Calculated properties

When Mg2V2O7 in P-1 (+1.5% biaxial strain in the (001) plane) is calculated with hybrid DFT (HSE06) (remark: doubtful), the hole conductivity effective mass (directional harmonic mean) is 2.598 m₀. We ran mBEEF on wurtzite BP in P63mc (+4.5% shear strain between [1-100] and [11-20]) and found that its hole conductivity effective mass (directional harmonic mean) is 0.354 m₀, its elastic strain energy is 13.88 meV atom⁻¹ and its σ_shear is 8.584 GPa. We ran DFT-LDA on B3 beryllium telluride (+1.2% uniaxial strain along [110]) and found that its hole conductivity effective mass (directional harmonic mean) is 0.278 m₀, its elastic strain energy is 0.955 meV atom⁻¹ and its σ (uniaxial, tension positive) is 1.275 GPa. We ran hybrid DFT (HSE06) on Cs2RbTl3I6 in C2/m (remark: doubtful) and found that its hole conductivity effective mass (directional harmonic mean) is 2.721 m₀. When Cs2K4I5Br in Amm2 (+3.6% shear strain between [001] and [010]) is calculated with DFT (PBEsol), the hole conductivity effective mass (directional harmonic mean) is 1.063 m₀, the elastic strain energy is 0.527 meV atom⁻¹ and the σ_shear is 0.103 GPa. We ran DFT (r2SCAN) on MgAg2Mn2O6 in R-3 and found that its hole conductivity effective mass (directional harmonic mean) is 1.950 m₀ and its maximum site-projected spin moment is 2.891 μB. We ran GLLB-SC on W2Mo2SeTe7 in P3m1 (+2% uniaxial strain along [1-100], other dimensions held) and found that its hole conductivity effective mass (directional harmonic mean) is 1.477 m₀. We ran r2SCAN+D3(BJ) on K2AgAuTe2 in C2/m and found that its hole conductivity effective mass (directional harmonic mean) is 0.631 m₀.